| Crystal | System | Theory | Remark | Residual resistivity of one spin channel alone (spin parallel to the starting moments) [μΩ cm] | Residual resistivity of one spin channel alone (spin antiparallel to the starting moments) [μΩ cm] |
|---|---|---|---|---|---|
| amorphous Co35Ta65 | melt-quenched, begun with parallel moments, atoms at rest | PBEsol + Kubo-Greenwood | this method missed its lab check on glasses; a learned potential made the glass | 270 | 270 |